β-Si₃N₄(0001) (NH₂: 6.0 nm⁻², NH: 6.0 nm⁻²), band of the Si-N stretch of NH bonded to Hf and Si (mixed with the motion of the slab's own bonds; twist of NH2 bonded to Hf and Si; 2 modes per cell) at the reacting site before the step N-Hf(NH2)(NMe2)2* + NH3 → N-Hf(NH2)2(NMe2)* + HNMe2 (earlier: Hf(NMe2)4 binds at N-H and loses NMe2 as HNMe2, then NH3 replaces the grafted group's NMe2 with NH2, releasing HNMe2), simulation cell of 1.5 nm² by r2SCAN+rVV10 (remark: such values missed their lab check in r2SCAN+rVV10) => ω_harm (intensity-weighted mean) 889 cm^-1
pristine Rh(111) slab, band of the symmetric C-H stretch of CH3 bonded to O (one mode per cell) at the reacting site before the step OMe* + H* → MeOH (earlier: MeOH dissociates at a bond to H), simulation cell of 1.0 nm² by PBEsol (remark: such values missed their lab check in r2SCAN+rVV10) => harmonic frequency ω 2932 cm^-1
gallium(III) nitride, F_N–P_N pair, charge +2, Cs symmetry, local vibrational mode: the highest of 4, in a phonon gap by HSE06 at r2SCAN's lattice (remark: its lab check passed, but had no case like this) => harmonic vibrational frequency (72-site supercell, single k-point) 512 cm^-1
monoclinic hafnium dioxide, Si_Hf–Si_Hf pair, charge +1, C1 symmetry, local vibrational mode: the 2nd highest of 2, mainly a stretch of O-Si by RPBE at r2SCAN's lattice (remark: its lab check passed, but had no case like this) => harmonic vibrational frequency (96-site supercell, single k-point) 849 cm^-1
pristine Mo(110) slab, band of the symmetric stretch of H bonded to Mo and Si (mixed with the antisymmetric stretch of H bonded to Mo and Si; 2 modes per cell) at the reacting site after the step SiH3(NiPr2) → SiH3* + NiPr2*, simulation cell of 1.1 nm² by rev-vdW-DF2 (remark: such values missed their lab check in r2SCAN+rVV10; the product may have lower forms) => ω_harm (intensity-weighted mean) 1482 cm^-1
3C-carborundum, point defect Nᵢ, 3C polytype, charge -1, C1 symmetry, local vibrational mode: the 2nd highest of 2, mostly of atoms other than the defect's N by r2SCAN (remark: may lie within the host's longitudinal optical band) => harmonic frequency ω 988 cm^-1, harmonic LVM frequency (defect nitrogen as ¹⁵N instead of ¹⁴N) 986 cm^-1
bixbyite indium sesquioxide (Ia3̄, #206), N_O–Zr_In pair, charge 0, C1 symmetry, local vibrational mode: the only one by RPBE at r2SCAN's lattice (remark: its lab check passed, but had no case like this) => harmonic frequency ω 707 cm^-1
Ru(0001), with a quarter layer of O in hcp hollows (2×2), band of the symmetric Ru-O stretch of O bonded to three Ru and Ti (the lower in wavenumber of 2 such; one mode per cell) at the reacting site after the step TiCl4 → TiCl3* + Cl*, 1.0 nm² cell by rev-vdW-DF2 (remark: such values missed their lab check in r2SCAN+rVV10; the product may have lower forms) => harmonic frequency ω 334 cm^-1